With PBEsol, we obtain for Mg2TiSnO6 (#146) a mean electron effective mass of 0.79 m_e.